[r²SCAN+U] HgI6InNp (P312, No. 149): neptunium 5f occupation number per atom = 4.2, normalized first moment of the occupied Np 5f projected density of states about the VBM = -0.64 eV, iodine 5p occupation number per atom = 5.2, normalized first moment of the occupied I 5p projected density of states about the VBM = -1.81 eV
[r2SCAN] AlAuTi2 (P4/mmm, No. 123): reflectance at a wavelength of 450 nm = 44 %, reflectance at a wavelength of 550 nm = 45 %, reflectance at a wavelength of 633 nm = 51 %, reflectance at a wavelength of 650 nm = 52 %